According to one-shot HSE06 on r²SCAN+rVV10 orbitals and geometries, a c-HfO2 (111) slab in vacuum (Fm-3m, 5 cation layers) (at +3% biaxial strain, bare, held to its symmetry) (remark: not checked against measurements; keeps its phase only while its symmetry is held) has a surface energy σ (mean of both faces, relative to the equally strained crystal) of 1.3 J/m^2 and an energy difference ΔE relative to the undeformed monoclinic (P21/c) bulk crystal of 664.4 meV per cation.
At the one-shot HSE06 on r²SCAN+rVV10 orbitals and geometries level, a free-standing (100) film of 4 cation layers cut from monoclinic (P21/c) ZrO2 (bare) (remark: not checked against measurements) shows a surface energy σ (mean of both faces) of 1.6 J/m^2 and an E_rel (reference: bulk monoclinic P21/c) of 699.9 meV per cation.
At the PBEsol in Quantum ESPRESSO on r²SCAN+rVV10 geometries level, an unsupported 3-cation-layer Hf0.5Zr0.5O2 (101) slab cleaved from the tetragonal P42/nmc phase (clean slab, Hf and Zr on alternating planes, indexed to a 3.6 × 3.6 × 5.2 Å bulk cell) (remark: not checked against measurements; it may have no barrier to the lower form; only metastable) shows a surface energy σ (mean of both faces) of 1.2 J/m^2.
At the one-shot HSE06 on r²SCAN+rVV10 orbitals and geometries level, an unsupported 6-cation-layer slab model of the rutile (P42/mnm) TiO2 (100) surface (2×2 supercell, 3 × (NH substituted for O) per 54 Å² cell on each surface) (remark: not checked against measurements) shows a surface energy σ (mean of both faces, relative to the crystal and free NH3 and H2O at 0 K) of 1.7 J/m^2 and an energy of reaction of the bare film with NH3 to release H2O, per O replaced by NH (exothermic if negative) of 1.035 eV.
At the LDA on r²SCAN+rVV10 geometries level, a substrate-free film of 10 cation planes cut parallel to (110) from a halite-type MgO crystal (Fm-3m) (2×2 cell, with 1 × (O replaced by 2 Cl) on each face per 50 Å² cell) (remark: not checked against measurements) shows a surface energy σ (mean of both faces, relative to the crystal and free HCl and H2O at 0 K) of 1.6 J/m^2, an energy relative to the bulk rock salt (Fm-3m) phase and free HCl and H2O at 0 K of 241.1 meV per cation, a ΔE per O → 2 Cl exchange vs. the bare slab (HCl in, H2O out, negative if favorable) of -3.071 eV and a magnitude of the vacuum potential step across the slab of 0.01 eV.
According to r²SCAN on r²SCAN+rVV10 geometries, a free-standing β-Ga2O3 (001) slab (C2/m phase) with 6 cation layers (indexed on a 12.2 × 3.0 × 5.8 Å cell, 2×1 cell, with 1 × (O added as a peroxide) on each face per 37 Å² cell) (remark: not checked against measurements) has a surface energy σ (mean of both faces, relative to the crystal and free O2 at 0 K) of 1.5 J/m^2, an energy relative to the bulk β (C2/m) phase and free O2 at 0 K of 298.3 meV per cation, a ΔE_rxn for bare film + O2 → surface peroxide, per O added (negative if exothermic) of -0.172 eV and a magnitude of the vacuum potential step across the slab of 0.00 eV.